First-principles data

At the DFT-r2SCAN level, tetragonal La3Al2O7 (I4/mmm) shows a shear elastic modulus of 107 GPa and a Young's modulus of 271 GPa.

According to DFT-r2SCAN, orthorhombic Ti2FeRu2Rh3B2 (Pbam) has a shear elastic modulus of 126 GPa and a Young's modulus of 324 GPa.

According to DFT-r2SCAN, Mg2HgTe3 (Cmc21) has a shear elastic modulus of 13 GPa and a Young's modulus of 35 GPa.

At the DFT-PBEsol level, triclinic Ca4ReN4 (P-1) shows a shear elastic modulus of 51 GPa and a Young's modulus of 130 GPa.

At the DFT-r2SCAN level, tetragonal Mg2HgZn2Se5 (I-4m2) shows a shear elastic modulus of 20 GPa and a Young's modulus of 54 GPa.

According to DFT-r2SCAN, rhombohedral LiMg3Cu8 (R3m) has a shear elastic modulus of 45 GPa and a Young's modulus of 117 GPa.

According to DFT-r2SCAN, tetragonal AGGS (AgGaGeS4) (I-4) has a shear elastic modulus of 19 GPa and a Young's modulus of 49 GPa.

At the DFT-r2SCAN level, monoclinic CoIn2Si2 (C2/m) shows a shear elastic modulus of 21 GPa and a Young's modulus of 58 GPa.

At the r2SCAN+rVV10 level, zinc-blende beryllium sulfide shows a shear elastic modulus of 70 GPa and a Young's modulus of 170 GPa.

At the r2SCAN+rVV10 level, monoclinic indium(III) telluride (In2Te3) (Cc) shows a shear elastic modulus of 14 GPa and a Young's modulus of 34 GPa.

At the DFT-r2SCAN level, monoclinic ZrNbO4 (C2/m) shows a shear elastic modulus of 50 GPa and a Young's modulus of 137 GPa.

According to DFT-r2SCAN, Y2Hf2O5S2 (I4/mmm) has a shear elastic modulus of 58 GPa and a Young's modulus of 154 GPa.